First-principles data

Crystal; Method; Remark; Ec − EF at the interface [eV]; EF − Ev at the interface [eV]; measured
film of BaMoO3(100) [Pm-3m] on Ba2HfS4(001) [I4/mmm]; r2SCAN+rVV10 with HSE06 band edges; this method failed a lab check: a barrier's change between two metals on one substrate; -0.13; 1.75; -
film of Au(100) [Fm-3m] on HfO2(11-1) [P21/c]; r2SCAN+rVV10 with HSE06 band edges; this method failed a lab check: a barrier's change between two metals on one substrate; 2.45; 3.22; Au on HfO2: Schottky barrier for electrons 3.7 eV (film, internal photoemission)
LaPt5 on ZnO(0001); r2SCAN with HSE06 band edges; this method failed its lab check; -0.71; 3.21; -
R-3m PtCoO2(01-12) on F-43m BeS(110); r2SCAN+rVV10 with HSE06 band edges; this method failed a lab check: a barrier's change between two metals on one substrate; 2.10; 1.98; -